Computed values

Calculations on CaMgAsH [P4/nmm] with LDA+SOC yield a ΔEf of -0.85 eV per atom.
With r2SCAN+rVV10, we obtain for VRh₇ [Fm-3m] a density of states N(E) averaged over approximately EF ± 0.2 eV of 0.921 states/eV per atom.
Calculations on triiron silicide [Fm-3m] (-1.6% uniaxial deformation along [001]) with HISS yield a density of states N(E) averaged over approximately EF ± 0.2 eV of 0.235 states/eV per atom, a spin polarization near the Fermi level of -8.93 % and a max. atomic spin moment ms of 2.988 Bohr magnetons. In the lab, unstrained Fe3Si (Cu2MnAl type, Fm-3m) shows an ordered moment of 2.15 μB (for Fe, Fe II site).
With DFT (PBEsol), we obtain for Ba2AlVO6 [Fm-3m] (remark: doubtful) a mean phonon thermal conductivity κph at a temperature of 300 K of 5.678 W m-1 K-1 and a directionally averaged lattice thermal conductivity at 300 K without isotope scattering of 5.692 W m-1 K-1.
With DFT (PBEsol), we obtain for La₂Ru₂Zn [Immm] a density of states N(E) averaged over approximately EF ± 0.2 eV of 0.602 states/eV per atom, an intraband plasma frequency ωp (isotropic average) of 3.516 eV and a ρ × λ (directional average) of 18.80 10⁻¹⁶ Ω m².
Calculations on CdAg [I4₁/amd] with HSE06 hybrid DFT yield a ΔEf of -0.08 eV per atom. As measured, CdAg (Pm-3m) has a formation enthalpy of -10.9 kJ/mol (298 K).
Calculations on KHSe [R3m] with r2SCAN meta-GGA yield a Debye temperature ΘD from the average sound velocity of 174.1 K.
Calculations on Sc₆Al₂CN [Fm-3m] with HSE06 hybrid DFT yield a density of states N(E) averaged over approximately EF ± 0.2 eV of 0.260 states/eV per atom.
With PET-MAD-S 1.6 (machine-learned potential), we obtain for magnesium germanide [P-62m] a volume per atom of 19.7 Å³/atom.
Calculations on Ga₄AlSb₅ [I-4m2] with r2SCAN meta-GGA yield a computed smallest valence-to-conduction band gap at the same k-point of 0.632 eV. Experimentally, Al0.2Ga0.8Sb (alloy, F-43m) has a band gap of 0.94 eV (300 K, cast ingot, p-type 8.6e17 to 2.8e18 cm-3, optical).
Calculations on HfPtS₄ [P-3m1] (+2% equibiaxial strain in (0001)) with DFT-LDA yield an E(ε) − E(0) of 9.553 meV per atom and an avg. in-plane stress (+ = tension) of 3.903 GPa.
Calculations on La2CuAl [Pmm2] with DFT (PBEsol) yield a density of states N(E) averaged over approximately EF ± 0.2 eV of 0.716 states/eV per atom, an average electron speed at the Fermi level of 3.054 10⁵ m/s, a Hill shear modulus of 26.91 GPa, an isotropic Young's modulus in the Voigt–Reuss–Hill (VRH) scheme of 68.81 GPa, an intraband plasma frequency ωp (isotropic average) of 3.296 eV and a ρ × λ (directional average) of 19.45 10⁻¹⁶ Ω m².
With DFT (PBEsol), we obtain for Sr₂Al₃Ge [R-3m] (remark: without LO-TO splitting) a top zone-centre optical mode of 306 1/cm.
Calculations on Pb₃Ge₃Si₂ [Pmm2] with r2SCAN meta-GGA yield a volume per atom of 28.5 Å³/atom.
With r2SCAN meta-GGA, we obtain for InGaAl₂N₄ [I-42m] (+2.4% equibiaxial strain in (001)) a lattice parameter a of 4.675 Å, a lattice constant c of 8.798 Å, a ρ of 5.088 g/cc, an avg. NN distance rNN of 1.957 Å, a shortest Al nearest-neighbour distance of 1.924 Å and a largest Al–ligand distance in the first coordination shell of 1.924 Å.
Calculations on SnZrCl₆ [R-3] with PET-OMAD-S (machine-learned potential) yield a volume per atom of 27.3 Å³/atom.
With rVV10, we obtain for 1T-vanadium disulfide (+1.2% uniaxial deformation along [11-20]) a softest optical mode frequency at q = 0 (negative if unstable) of 148.7 1/cm.
With r2SCAN meta-GGA, we obtain for SnSi4Ge2C [Cm] (-4.5% biaxial strain in the (001) plane) a computed VBM–CBM gap of 0.00 eV.
Calculations on MgHgO2 [R-3m] (-1% uniaxial strain along [1-100]) with MACE-MPA-0 (machine-learned potential) yield a volume per atom of 13.9 Å³/atom.
Calculations on Sn₃Ge₅ [P-4m2] with PET-MAD-S 1.6 (machine-learned potential) (remark: without LO-TO splitting) yield a top zone-centre optical mode of 252 1/cm.
With SevenNet-0 (machine-learned potential), we obtain for BeZn₂Te₃ [Cc] a volume per atom of 27.2 Å³/atom.
With r2SCAN meta-GGA, we obtain for Rh₂Sn₃Pb [Fmm2] (3 GPa) a softest optical mode frequency at q = 0 (negative if unstable) of 85.38 1/cm.
Calculations on CdZnSi₂SbP₃ [P1] (2 GPa) with RS-DDH yield a computed smallest valence-to-conduction band gap at the same k-point of 1.450 eV.
With MACE-MPA-0 (machine-learned potential), we obtain for Na2HfZr3N6 [Cm] a volume per atom of 13.2 Å³/atom.
With rev-vdW-DF2, we obtain for AsOCl [P4/nmm] a softest optical mode frequency at q = 0 (negative if unstable) of -145.9 1/cm.
With AM05, we obtain for wurtzite SiGe [P6₃mc] a computed VBM–CBM gap of 0.43 eV. As measured, Si0.5Ge0.5 (alloy, amorphous) has an optical gap of 1.43 eV (film, hydrogenated a-Si,Ge:H, about 50 at.% Ge, magnetron sputtered, Tauc plot).
With PET-MAD-S 1.6 (machine-learned potential), we obtain for rhombohedral lanthanum aluminum oxide (+2.25% shear, axes [1-100] and [11-20]) an E(ε) − E(0) of 2.185 meV per atom and a shear stress σs of 2.961 GPa.
Calculations on ZrAgGa₂ [P4/mmm] (+1.5% equibiaxial strain in (001)) with DFT-LDA yield a volume per atom of 16.9 Å³/atom.
Calculations on Na₃TiF₇ [R3m] with r2SCAN meta-GGA yield a bulk modulus B0 of 44 GPa.
With DFT-LDA, we obtain for HfReS₂Te₂ [P3m1] a volume per atom of 22.1 Å³/atom.
With r2SCAN+D3(BJ)-ATM, we obtain for MgLu₂Al₇ [P-4m2] a volume per atom of 19.5 Å³/atom.
With DFT (PBEsol), we obtain for TaGe [Cmcm] a density of states N(E) averaged over approximately EF ± 0.2 eV of 0.590 states/eV per atom, an intraband plasma frequency ωp (isotropic average) of 4.242 eV and a ρ × λ (directional average) of 12.64 10⁻¹⁶ Ω m².